[optB88-vdW] NbBaAs2 [R-3m, rhombohedral], in the BaNbP2 lattice: electronic DOS in a window of about ±0.2 eV centered on the Fermi energy = 0.613 states/eV per atom, average Fermi velocity = 3.720 10⁵ m/s
[r²SCAN] InFe6Si [R-3m, rhombohedral], FM state: net spin moment = 1.78 μ_B/atom
[HSE06+D3] carbon dioxide phase I, pressure: 0.5 GPa: calculated min. direct gap = 8.628 eV
[r²SCAN] SrCo3O4 [Cmmm]: mass density = 5.216 g/cm^3, mean nearest-neighbour distance = 1.977 Å, unit cell dimension a = 5.437 Å, cell length b = 10.80 Å, lattice parameter c = 3.563 Å, average of the 4 shortest interatomic distances from the Co site = 1.897 Å
[r²SCAN] Al2ScLaO6 [P-3m1, trigonal], under uniaxial strain of +1% in the [11-20] direction: median ħω of optical transitions = 9.627 eV, E_strained − E_unstrained = 0.411 meV atom⁻¹, tension-positive uniaxial stress = 1.254 GPa
[r²SCAN] Pd8Sn3 [C2/m], +4.5% uniaxial strain along [100], other dimensions held: tension-positive uniaxial stress = 7.875 GPa
[r²SCAN] AgPAsN [I212121, orthorhombic]: electronic DOS in a window of about ±0.2 eV centered on the Fermi energy = 0.044 states/eV per atom
[MS-B86bl] CuPdAsO [P4/nmm, tetragonal]: electronic DOS in a window of about ±0.2 eV centered on the Fermi energy = 0.537 states/eV per atom
[DFT-LDA] C8H5ClAs4 [P-1, triclinic] (remark: doubtful): CBM effective mass = 1.85 m_0
[SOGGA11] SnLa3O2 [I4/mmm, tetragonal]: ΔEf = -2.03 eV/atom
[GGA-PBEsol] In2Ag6Au3 [C2/m, monoclinic]: electronic DOS in a window of about ±0.4 eV centered on the Fermi energy = 0.277 states/eV per atom
[HSE] Zr3Si5C8 [P3m1], on the lattice of Ti3Si5C8: calculated band gap = 0.71 eV